Calculated properties

Task: estimate the PBE result for a neutral O vacancy defect (next to 1 Ga and 3 In) in Ga$_{2}$InScO$_{6}$ (P$\bar{3}$m1) (30-atom cell, chemical potentials of the pure elements) (remark: doubtful: it includes the strain energy of another functional's geometry).
Answer: formation energy 3.96 eV

Task: estimate the PBEsol result for ordered W$_{0.8}$Mo$_{0.2}$ (C2/m).
Answer: volume 15.6 Å³/atom

Task: estimate the PBEsol result for FeRuBi$_{2}$O$_{6}$ (R3) (remark: not the ground state).
Answer: density of states within about 0.4 eV of the Fermi level 0.679 states/eV per atom, spin polarisation near the Fermi level -1.67 % and largest spin moment on one atom 3.370 μB

Q: What does PBE give for a neutral Cl vacancy defect in rokühnite (H$_{4}$FeO$_{2}$Cl$_{2}$) (36 atoms/cell)?
A: The largest shift of a host atom is 1.129 Å.